r2SCAN meta-GGA gives BaSrPd4 in F-43m an elastic tensor component C11 of 114 GPa, an elastic tensor component C12 of 70.9 GPa and an elastic tensor component C44 of 37.5 GPa. r2SCAN meta-GGA gives CsLaZnSe3 in Cmcm a r2SCAN band gap before spin-orbit correction of 2.61 eV. r2SCAN meta-GGA gives tetragonal Sc3RhAl2 in P4/mmm, #123 (remark: metallic, and in good metals electrons carry most of the heat) a Pugh's ratio B/G of 2.31, a P-wave velocity VP of 5.91 km/s, a sound velocity vT (shear mode) of 3.10 km/s, a mean sound speed of 3.46 km/s, a Debye characteristic temperature of 391 K and a minimal lattice thermal conductivity (k_min) of 0.97 W/m-K. r2SCAN+rVV10 gives monoclinic La4Sb3S in P2/c, #13 an EFG tensor eigenvalue Vzz for S of 0.49 ×10²¹ V/m², a η of the EFG at S of 0.91, a magnitude of e²qQ/h at the S site of 0.826 MHz and a highest ν_NQR(S) of 0.467 MHz. r2SCAN+rVV10 gives cubic K2IrBr6 in Fm-3m, #225 a magnetization M of 0.11 μ_B/atom. r2SCAN meta-GGA gives monoclinic La3Zn7Ga4 in C2/m, #12 a bulk resistivity times mean free path along the axis where the product is largest of 46.9 ×10⁻¹⁶ Ω m². r2SCAN meta-GGA predicts that Sr2CaAg in P4mm has a Bader volume averaged over Sr sites of 37.3 Å^3, a Bader volume averaged over Ca sites of 34.1 Å^3 and a Bader volume averaged over Ag sites of 47.6 Å^3. r2SCAN meta-GGA predicts that SrCa3Pd8 in R3m has a density of states at the Fermi energy of 0.51 per eV per atom.